Q: What does r2SCAN+D3(BJ)-ATM give for neutral Va(In) in chalcopyrite lithium indium ditelluride (32-atom cell, from the pure elements) (remark: doubtful: it includes the strain energy of another functional's geometry)?
A: The formation enthalpy is 3.37 eV.

As measured, GaN (F-43m) has a band gap of 3.24 eV (zincblende, 300 K, direct).
Q: What does HSE06@PBE give for zinc-blende gallium mononitride (#216)?
A: The calculated band gap Eg is 2.75 eV.

Task: estimate the optB88-vdW result for the (010) surface of W3Mo2 (Fmmm) (8.9 Å film) (remark: doubtful: it includes the strain energy of another functional's geometry).
Answer: surface formation energy 3.23 J/m2

Task: estimate the DFT-PBEsol result for HgPtSn (#216).
Answer: volume 21.9 Å^3/atom

Experimentally, HfSe2 (P-3m1) has a band gap of 1.1 eV.
Task: estimate the LDA (VWN) result for HfSe2 (hafnium(IV) selenide) (#194).
Answer: calculated band gap Eg 0.00 eV

Task: estimate the DFT-PBE result for the (100) surface of TiMoCu2 (Pmn21) (6.6 Å film).
Answer: surface formation energy 1.73 J/m2

Task: estimate the PBE0 result for AlGaN3Sc (#156).
Answer: calculated largest energy gap near the Fermi level 4.491 eV and calculated energy gap between occupied and unoccupied states 4.491 eV

Task: estimate the DFT-r2SCAN result for a freestanding sheet of TiOBr (titanium(III) oxybromide).
Answer: unit cell dimension a 3.377 Å, b 4.023 Å and distance between the outermost atomic planes 5.184 Å

Task: estimate the PET-MAD-S 1.6 (machine-learned potential) result for zinc-blende AlP (F-43m).
Answer: Hill shear modulus 47.60 GPa, Young's modulus (Voigt–Reuss–Hill average) 119.1 GPa, elastic stiffness coefficient c11 122.1 GPa, elastic stiffness coefficient c12 58.57 GPa, elastic stiffness coefficient c44 62.42 GPa and max. Γ phonon freq. (computed cell) 433.8 1/cm

Task: estimate the DFT-HSE06 result for a neutral P vacancy in In2GaPAs2 (P3m1) (24-atom cell).
Answer: net magnetic moment of the simulation cell (spin only) 0.996 μB and largest local spin magnetic moment μ_spin 0.084 μB

Q: What does DFT-HSE06 give for neutral As(Sb) (site 2 of 2) in ordered GaAs0.25Sb0.75 (#38) (32-atom cell)?
A: The calculated energy gap between occupied and unoccupied states is 0.032 eV.

Task: estimate the rev-vdW-DF2 result for neutral Va(H) in γ-AlHO2 (#36) (32-atom cell, from the pure elements).
Answer: formation enthalpy 2.99 eV

Q: What does GFN1-xTB (tight binding) give for zinc-blende Si0.5Ge0.5 (#216)?
A: The bulk elastic modulus is 76 GPa.

In experiments on V2O5 (Pmmn), the electron affinity is 6.46 eV.
Task: estimate the r2SCAN+rVV10 result for a sheet of alpha-V2O5 (Pmmn) (2 layers).
Answer: electron affinity (EA) 6.88 eV

Task: estimate the DFT (LDA) result for phenacite-type trigermanium tetranitride(0001) (7.7 Å film) (remark: doubtful: it includes the strain energy of another functional's geometry).
Answer: surface formation energy 2.33 J/m2

Experimentally, MnS2 (pyrite, Pa-3) has an ordered moment of 5 μB (for Mn).
Task: estimate the DFT (LDA) result for MnS2 (manganese disulphide) (#227).
Answer: electronic DOS in a window of about ±0.4 eV centered on the Fermi energy 0.513 states/eV per atom and largest local spin magnetic moment μ_spin 2.583 μB

Q: What does optB88-vdW give for a freestanding sheet of rhombohedral dibismuth triselenide (#166) (1 layer)?
A: The electron affinity (EA) is 5.22 eV.

Task: estimate the DFT-PBEsol result for Al3As3B2P2 (#160).
Answer: calculated band gap Eg 0.62 eV

Q: What does PW91 give for AlCdGaS4 (#82)?
A: The hole effective mass (harmonic mean over directions) is 0.505 m_0.

Q: What does DFT-PBE give for Co2Pd(10-10) (#194) (7.2 Å film)?
A: The mean nearest-neighbour distance is 2.415 Å, the slab thickness between the outermost nuclei is 6.244 Å and the separation of the closest pair of atoms is 2.366 Å.

When Si3N4 (amorphous) is measured, the electron affinity is 2.1 eV.
Q: What does DFT (LDA) give for β-trisilicon tetranitride(0001) (4.3 Å film)?
A: The electron affinity (EA) is 4.76 eV.

Task: estimate the PET-OMat-S+D3(BJ) (machine-learned potential) result for PbTe2Zn (#186).
Answer: ΔHf -0.18 eV atom⁻¹

Task: estimate the PET-OMat-S (machine-learned potential) result for Al3Co (#166).
Answer: bulk elastic modulus 103 GPa

Task: estimate the SevenNet-l3i5 (machine-learned potential) result for Sb(Ge) in Ge2N4Si (#122) (1 in 8).
Answer: substitution energy 2.49 eV

Task: estimate the PBE+D3(BJ) result for ordered Zr0.5Ti0.5SSe (#164) (remark: doubtful).
Answer: electronic DOS in a window of about ±0.4 eV centered on the Fermi energy 0.276 states/eV per atom

Task: estimate the RPBE result for ordered Hf0.5Zr0.5O2(001) (#11) (14.3 Å film) (remark: doubtful: the cells may differ in a second way, such as a distortion that only some of them made, so their differences needn't come from the stated change).
Answer: ionization potential (IP) 5.53 eV

Task: estimate the DFT (LDA) result for Ga5InS2Se4 (#8) (remark: doubtful: it includes the strain energy of another functional's geometry).
Answer: ΔHf -0.60 eV atom⁻¹

As measured, SbSI (phase not stated) has a density of 5.25 g/cm³ (273 K).
Task: estimate the DFT-PBEsol result for SbSI (P21/m).
Answer: unit cell dimension a 9.400 Å, b 4.045 Å, unit-cell edge length c 10.16 Å, ρ 4.828 g/cm3, mean nearest-neighbour distance 2.709 Å and conventional-cell β 90.46 °

When FePd3 (Pm-3m) is measured, the ordered moment is 2.7 μB (Cu3Au type, for Fe).
Task: estimate the DFT-r2SCAN result for L12 FePd3.
Answer: electronic DOS in a window of about ±0.4 eV centered on the Fermi energy 0.753 states/eV per atom, near-EF spin polarization -45.61 % and largest local spin magnetic moment μ_spin 3.505 μB

Task: estimate the PBE+D3(BJ) result for a sheet of SnBeS2 (Cm) (3 layers) (remark: doubtful).
Answer: ionization potential (IP) 6.00 eV

Q: What does DFT (LDA) give for the (101) surface of Zr2Fe (I4/mcm) (8.3 Å film)?
A: The work function Φ is 3.97 eV.

Task: estimate the DFT (LDA) result for CoIrSi2(100) (#4) (9.2 Å film).
Answer: calculated band gap Eg 0.00 eV